Calculated properties

Crystal	System	Theory	Remark	Result
an antiparallel bilayer of PtSe2 in AbC AcB stacking	sites lettered from the bottom, anions in capitals, in an applied vertical field D/ε0, positive upward, atoms held fixed	r2SCAN+rVV10	not checked against measurements	theoretical band gap under an applied electric field of -2 V/nm 0.835 eV; theoretical band gap under an applied electric field of -1 V/nm 0.843 eV; theoretical band gap under an applied electric field of -0.4 V/nm 0.847 eV; theoretical band gap under an applied electric field of 0 V/nm 0.848 eV; theoretical band gap under an applied electric field of 0.4 V/nm 0.850 eV; theoretical band gap under an applied electric field of 1 V/nm 0.851 eV
AcBbA BcCaB structure of bilayer α-In2Se3 with octahedral sides out and tetrahedral sides in	site letters run upward, cations lowercase and anions uppercase, external field D/ε0 measured along the upward surface normal, nuclei fixed	r2SCAN+rVV10	not checked against measurements	theoretical band gap under an applied electric field of -2 V/nm 0.735 eV; theoretical band gap under an applied electric field of -1 V/nm 0.837 eV; theoretical band gap under an applied electric field of -0.4 V/nm 0.895 eV; theoretical band gap under an applied electric field of 0 V/nm 0.929 eV; theoretical band gap under an applied electric field of 0.4 V/nm 0.895 eV; theoretical band gap under an applied electric field of 1 V/nm 0.839 eV
3L MoSe2 (AbA CaC AbA)	site letters run upward, cations lowercase and anions uppercase, external field D/ε0 measured along the upward surface normal, nuclei fixed	r2SCAN+rVV10	not checked against measurements	theoretical band gap under an applied electric field of -2 V/nm 1.056 eV; theoretical band gap under an applied electric field of -1 V/nm 1.178 eV; theoretical band gap under an applied electric field of -0.4 V/nm 1.201 eV; theoretical band gap under an applied electric field of 0 V/nm 1.205 eV; theoretical band gap under an applied electric field of 0.4 V/nm 1.201 eV; theoretical band gap under an applied electric field of 1 V/nm 1.178 eV
an antiparallel bilayer of HfSe2 in AbC AcB stacking	sites lettered from the bottom, anions in capitals, in an applied vertical field D/ε0, positive upward, atoms held fixed	HSE06 on r2SCAN+rVV10 geometries	not checked against measurements	theoretical band gap under an applied electric field of -2 V/nm 0.988 eV; theoretical band gap under an applied electric field of 0 V/nm 1.218 eV; theoretical band gap under an applied electric field of 2 V/nm 1.077 eV
monolayer WS2 on monolayer MoS2 at 0° twist with AbA CaC stacking	stacking sequence read from the bottom, uppercase = anion, commensurately strained, vertical applied field E = D/ε_0, up is positive, frozen geometry	rev-vdW-DF2	not checked against measurements	theoretical band gap under an applied electric field of -2 V/nm 1.343 eV; theoretical band gap under an applied electric field of -1 V/nm 1.298 eV; theoretical band gap under an applied electric field of -0.4 V/nm 1.269 eV; theoretical band gap under an applied electric field of 0 V/nm 1.248 eV; theoretical band gap under an applied electric field of 0.4 V/nm 1.226 eV; theoretical band gap under an applied electric field of 1 V/nm 1.192 eV
a bilayer of WSSe (Se-W-S from the bottom) on WSSe (S-W-Se from the bottom) in AbA BcB stacking	sites lettered from the bottom, anions in capitals, in an applied vertical field D/ε0, positive upward, atoms held fixed	r2SCAN+rVV10	not checked against measurements	theoretical band gap under an applied electric field of -2 V/nm 1.537 eV; theoretical band gap under an applied electric field of -1 V/nm 1.604 eV; theoretical band gap under an applied electric field of -0.4 V/nm 1.610 eV; theoretical band gap under an applied electric field of 0 V/nm 1.607 eV; theoretical band gap under an applied electric field of 0.4 V/nm 1.600 eV; theoretical band gap under an applied electric field of 1 V/nm 1.575 eV
few-layer WSe2 (N = 3, stacking order AbA BcB AbA)	site letters run upward, cations lowercase and anions uppercase, external field D/ε0 measured along the upward surface normal, nuclei fixed	DFT-LDA	not checked against measurements	theoretical band gap under an applied electric field of -2 V/nm 1.031 eV; theoretical band gap under an applied electric field of -1 V/nm 1.083 eV; theoretical band gap under an applied electric field of -0.4 V/nm 1.099 eV; theoretical band gap under an applied electric field of 0 V/nm 1.102 eV; theoretical band gap under an applied electric field of 0.4 V/nm 1.099 eV; theoretical band gap under an applied electric field of 1 V/nm 1.083 eV
few-layer MoS2 (N = 3) with an AbA-BcB-CaC stacking pattern	site letters run upward, cations lowercase and anions uppercase, external field D/ε0 measured along the upward surface normal, nuclei fixed	HSE06 on r2SCAN+rVV10 geometries	not checked against measurements	theoretical band gap under an applied electric field of -2 V/nm 1.397 eV; theoretical band gap under an applied electric field of 0 V/nm 1.557 eV; theoretical band gap under an applied electric field of 2 V/nm 1.259 eV